Calculated properties

Compound & Space group & Case & experimental value & Method & Remark & Result \\
\hline
anatase hafnia & - & pressure: 12 GPa & HfO2 (phase not stated) at ambient pressure: smallest direct gap = 5.9 eV & r2SCAN0 & - & theoretical Eg^dir 7.651 eV \\
Rb₂BaSn₂Te₄ & No. 12 & - & - & MACE-MPA-0 (machine-learned potential) & - & bulk elastic modulus 14 GPa \\
GeNb₃C₃Sn & No. 25 & biaxially strained by +1.5% in the (001) plane & - & r2SCAN-L & - & density of electronic states g(E) within roughly 0.2 eV on either side of the Fermi level 0.500 states/eV per atom \\
Nb8AsP7 & Cmm2 & +1.6% biaxial strain in the (010) plane & - & DFT (r2SCAN) & - & distance from phosphorus to the furthest atom in its first coordination sphere 2.582 Å; strain perpendicular to the (010) plane -1.268 % \\
CuAgS₄O₁₀ & No. 2 & lattice fixed to that of CuAgSe₄O₁₀ & - & r2SCAN+D3(BJ) & - & lowest Γ-point phonon frequency excluding acoustic modes (imaginary reported as negative) 47.44 cm⁻¹ \\
Hg2Be2SSe3 & P3m1 & on the lattice of Cd2Be2SSe3 & - & PET-OMAD-S (machine-learned potential) & without LO-TO splitting & highest phonon wavenumber at q = 0 (without LO–TO splitting) 606 cm⁻¹ \\
Na₂La₂SeS₃ & No. 8 & - & - & r2SCAN+D3(BJ)-ATM & doubtful & CBM effective mass 0.66 m_0 \\
CsScSe₂ & No. 166 & - & - & DFT (r2SCAN) & - & cell volume per atom 29.4 A^3/atom \\
Hf3Ru2Co & P4/mmm & - & - & DFT (r2SCAN) & - & density of electronic states g(E) within roughly 0.2 eV on either side of the Fermi level 0.496 states/eV per atom \\
wurtsalt ZnZrN₂ & - & +3% biaxial strain parallel to (0001), zero out-of-plane strain & - & DFT (r2SCAN) & - & average nearest-neighbor distance ⟨dNN⟩ 2.075 Å; shortest Zr nearest-neighbour distance 2.169 Å; distance from zirconium to the furthest atom in its first coordination sphere 2.376 Å \\
V₄NiPd & No. 65 & - & - & hybrid DFT (HSE06) & without LO-TO splitting & highest phonon wavenumber at q = 0 (without LO–TO splitting) 325 cm⁻¹ \\
Mg₆In₂N & No. 123 & - & - & MACE-MPA-0 (machine-learned potential) & - & single-crystal elastic constant C44 33.20 GPa; isotropic Poisson ratio (VRH) 0.278; longitudinal sound speed in the polycrystalline material 4.768 km s⁻¹; polycrystalline shear wave velocity 2.644 km s⁻¹; Debye temperature from elastic wave velocities 327.3 K \\
Sr₂Fe₂OS₂Cl₂ & No. 139 & +2% strain along [001], no Poisson relaxation & - & DFT (r2SCAN) & - & average nearest-neighbor distance ⟨dNN⟩ 2.579 Å; shortest S nearest-neighbour distance 2.675 Å; distance from sulfur to the furthest atom in its first coordination sphere 2.675 Å \\
ordered Sn₀.₅Ge₀.₂Si₀.₃ & No. 160 & - & - & AM05 & - & formation enthalpy 0.17 eV atom⁻¹ \\
VPd2Au & P4/mmm & - & - & PET-OMAD-S (machine-learned potential) & - & Voigt–Reuss–Hill shear modulus 64.87 GPa; VRH-averaged elastic modulus E 174.9 GPa; single-crystal elastic constant C11 310.4 GPa; single-crystal elastic constant C12 110.4 GPa; single-crystal elastic constant C13 157.1 GPa; single-crystal elastic constant C33 259.7 GPa \\
LiHg₂AlSe₄ & No. 82 & +3% biaxial strain parallel to (110), zero out-of-plane strain & - & DFT (PBEsol) & doubtful & ⟨ε∞⟩ 8.149; long-wavelength refractive index n∞ averaged over polarisation directions 2.855 \\
NbW₆ & No. 166 & - & - & DFT (PBEsol) & - & single-crystal elastic constant C33 484.6 GPa; single-crystal elastic constant C44 158.1 GPa; isotropic Poisson ratio (VRH) 0.291; longitudinal sound speed in the polycrystalline material 5.295 km s⁻¹; polycrystalline shear wave velocity 2.876 km s⁻¹; Debye temperature from elastic wave velocities 380.0 K \\
SrLaAgSn & No. 216 & - & - & hybrid DFT (HSE06) & - & formation enthalpy -0.58 eV atom⁻¹ \\
In₂AlN₃ & No. 164 & - & - & DFT (r2SCAN) & - & lowest Γ-point phonon frequency excluding acoustic modes (imaginary reported as negative) 115.9 cm⁻¹; directionally averaged lattice thermal conductivity κL at 300 K 8.094 W m⁻¹ K⁻¹; κ_lat ⊥ c at 300 K 7.654 W m⁻¹ K⁻¹; c-axis lattice thermal conductivity at 300 K 8.975 W m⁻¹ K⁻¹; orientation-averaged phonon thermal conductivity at 300 K for isotopically pure material 8.100 W m⁻¹ K⁻¹ \\
AgIn₂NiBi₂ & No. 22 & - & - & mBEEF & - & density of electronic states g(E) within roughly 0.4 eV on either side of the Fermi level 0.450 states/eV per atom \\
Cs₂K₂BeAs₂ & No. 166 & - & - & DFT (PBEsol) & - & bulk elastic modulus 15 GPa \\
rubidium hexafluorobromate & No. 166 & - & - & optB88-vdW & - & cell volume per atom 16.1 A^3/atom \\
ordered TiS₀.₂₅Te₁.₇₅ & No. 156 & - & - & DFT-LDA & doubtful: it includes the strain energy of another functional's geometry & formation enthalpy -0.64 eV atom⁻¹ \\
RhGeO₄ & No. 65 & - & - & PBEsol+DMFT & - & maximum PM-phase persistent d-shell moment 0.413 μ_B; maximum instantaneous local moment of a d shell 1.357 μ_B; mass enhancement m*/m 1.585 \\